According to HSE06 hybrid DFT, Al-site Mo in α-aluminium oxide (charge -1, spin 1, about C3 symmetry, nucleus: O with 3 Al at 1.80 to 2.00 Å and 1 Mo at 2.12 Å, 2.12 Å from the atom with the most spin, mean of 3 alike) has an isotropic ¹⁷O hyperfine constant A_iso of 1.27 MHz, a ¹⁷O dipolar hyperfine coupling T (A∥ = a_iso + 2T) of -1.71 MHz, a ¹⁷O quadrupole coupling constant of 2.44 MHz, an asymmetry parameter η of 0.61, a Voronoi spin population of the atom of 0.047 electrons and a Np↑ − Np↓ in the atom's PAW sphere of 0.010 electrons.
At the DD-PBE0 on HSE06 geometries level, Hf-site La next to Hf-site La in monoclinic hafnium dioxide [P21/c, no. 14] (charge -1, spin 1/2, about C1 symmetry, nucleus: O with 2 Hf at 2.15 to 2.16 Å and 1 La at 2.54 Å, with the most spin) (remark: this charge is never the stable one) shows an isotropic ¹⁷O hyperfine constant A_iso of -45.2 MHz, a ¹⁷O dipolar hyperfine coupling T (A∥ = a_iso + 2T) of -120 MHz, a ¹⁷O quadrupole coupling constant of -14.1 MHz and a Voronoi spin population of the atom of 0.799 electrons.
At the r²SCAN on HSE06 geometries level, Mg-site Ga next to a H interstitial in MgO (magnesia) (charge -1, spin 1/2, about C3v symmetry, nucleus: O with 6 Mg at 2.03 to 2.19 Å and 1 H at 2.09 Å, 3.7 Å from the atom with the most spin) (remark: this charge is never the stable one; in a test radical the isotropic part was over 25% off the all-electron value) shows an isotropic ¹⁷O hyperfine constant A_iso of -23.5 MHz and a ¹⁷O dipolar hyperfine coupling T (A∥ = a_iso + 2T) of -4.24 MHz.
According to HSE06 hybrid DFT, Zr-site Ge next to Zr-site Hf in monoclinic zirconium oxide [P21/c, no. 14] (charge +1, spin 1/2, about C1 symmetry, nucleus: O with 3 Zr at 2.15 to 2.27 Å and 1 Hf at 2.26 Å, 2.52 Å from the atom with the most spin) has an isotropic ¹⁷O hyperfine constant A_iso of -5.53 MHz, a ¹⁷O dipolar hyperfine coupling T (A∥ = a_iso + 2T) of -4.04 MHz, a ¹⁷O quadrupole coupling constant of -0.68 MHz, an asymmetry parameter η of 0.85, a Voronoi spin population of the atom of 0.020 electrons and an atomic s spin population ρs (PAW sphere) of 0.001 electrons.